calcium scandium rhodium arsenide (Ca2ScRh4As3) (P-4m2, no. 115), (112) surface plane, As termination above Rh by DFT (r2SCAN) -> E_vac − E_F 3.86 eV
niobium rhodium silicide (NbRhSi) (Pnma, no. 62), (100) surface plane, Nb termination above Nb by DFT (r2SCAN) -> E_vac − E_F 3.87 eV
Sc-Co-Al compound Sc2CoAl8 (P4/mmm, no. 123), (001) surface plane, 2 Al termination above Co by DFT (r2SCAN) -> E_vac − E_F 4.05 eV
(111)-oriented cubic Laves phase HfW2 surface, W termination above Hf by DFT (r2SCAN) -> E_vac − E_F 3.25 eV
scandium rhodium germanide (ScRhGe) (Pnma, no. 62), (101) surface plane, Ge termination above Sc by DFT (r2SCAN) -> E_vac − E_F 3.49 eV
(100)-oriented B2 RhSc surface (Pm-3m, no. 221), half a layer of Sc termination above Rh by DFT (r2SCAN) -> E_vac − E_F 2.62 eV
(10-11)-oriented Ge3Sb3Y10 surface (P-62m, no. 189), half a layer of Y termination above Ge by DFT (r2SCAN) -> E_vac − E_F 3.11 eV
uranium copper germanide (UCu2Ge2) (I4/mmm, no. 139), (101) surface plane, half a layer of U termination above Cu by DFT (r2SCAN) -> E_vac − E_F 2.90 eV